## gas-phase reaction InMe2(dmp) + H2O → InMe(OH)(dmp) + CH4, dmp: 3-dimethylaminopropyl
r²SCAN-D4//PBE0-D3(BJ) results
remark: not checked against measurements
heat of reaction at 298 K (ΔH, negative if exothermic): -81.7 kJ/mol